Simulation summary

Within GGA-PBE, TiRuAs in P-62m (at 2 GPa) is found to have a D(E) averaged from about 0.2 eV below to about 0.2 eV above EF of 0.764 states/eV per atom. SnO2 in C2/c was studied in PBE+D3(BJ), where its E_f equals -1.2 eV atom⁻¹. Measurements on SnO2 (tetragonal, P42/mnm) find a formation enthalpy of -577.63 kJ/mol, or -1.9956 eV/atom (298 K). monoclinic CdHgZn2Te4 in Cm was studied in GGA-PBE, where its E_f equals -0.4 eV atom⁻¹. Al4N2AsSb in P-42m was studied in rSCAN, where its mean atomic volume equals 17 Å^3/atom. cubic barium aluminum tantalate in Fm-3m was studied in GGA-PBEsol, where its mean atomic volume equals 13 Å^3/atom. monoclinic Ba2Bi2O5 in P21/c (biaxial ε∥ = -1.2%, (001) plane) was studied in r²SCAN, where its mean atomic volume equals 19 Å^3/atom. Within GGA-PBE, Ho4Co7Si2 in Pbam (remark: 4f levels left out) is found to have a calculated k-mesh bandgap (can be wider than the actual bandgap, values under 0.1 eV given as 0) of 0.00 eV. Within HSE, a two-dimensional crystal of CaSnSe2Te (lattice fixed to that of PbSnSe2Te) is found to have a calculated Eg of 0.0 eV. Within DFT-LDA, FePtNi6 in P4/mmm is found to have a D(E) averaged from about 0.2 eV below to about 0.2 eV above EF of 1.294 states/eV per atom, a near-EF spin polarization of -56.72 % and a largest local spin magnetic moment μ_spin of 2.687 μ_B. Within SevenNet-l3i5 (machine-learned potential), cubic YPb2BiO6 in Fm-3m (remark: without LO-TO splitting) is found to have a maximum zone-center phonon frequency (no LO-TO splitting) of 730 cm^-1. ferroelectric lithium niobate (biaxial ε∥ = -1.5%, (0001) plane) was studied in GGA-PBE (remark: doubtful), where its effective mass of electrons equals 1.15 mₑ. Within GGA-PBEsol, monoclinic Ni4SiGe3 in Pm (biaxial ε∥ = -1.6%, (100) plane) is found to have a D(E) averaged from about 0.2 eV below to about 0.2 eV above EF of 0.282 states/eV per atom, a strain energy of 3.389 meV/atom and an average in-plane stress (tensile positive) of -2.546 GPa.